First-principles data

MgRhB (magnesium rhodium boride) in #62 / DFT-r2SCAN / volumetric mass density: 6.22 g/cm³ / energy relative to competing phases: 120 meV/atom / cohesion energy: 4.83 eV atom⁻¹ / DOS at the Fermi level: 0.26 per eV per atom
Hf₃Zr₂C₂ (hafnium zirconium carbide) in #11 / DFT-r2SCAN / current spin polarization (I_maj − I_min)/(I_maj + I_min): 0.00 % / lowest plasma frequency ωp along any direction: 1.22 eV / highest Drude plasma frequency along any direction: 3.07 eV / ρ0λ: 28.4 10⁻¹⁶ Ω m² / ρλ along the best axis: 18.2 10⁻¹⁶ Ω m² / ρ0λ along the worst transport axis: 89.8 10⁻¹⁶ Ω m²
Ag₂SeS in #166 / r2SCAN+rVV10 / average volume per atom: 19.0 A^3/atom
Cu₃TiTe₃I in #160 / r2SCAN+rVV10 / calculated energy band gap: 0.95 eV
Ac2O3 in Cmcm / DFT-HSE06 / calculated energy band gap: 4.77 eV
LiAl3 in R-3m, (10-11) surface / DFT-PBEsol / work function Φ: 3.97 eV
Cu₂AuTaTe₄ (copper gold tantalum telluride) in #111, temperature: 300 / r2SCAN+rVV10 / r2SCAN BTE lattice thermal conductivity along c at 300 K: 3.01 W/mK
Al₃Se₄ (aluminum selenide) in #166 / r2SCAN+rVV10 / net magnetic moment μ: 0.00 μB/atom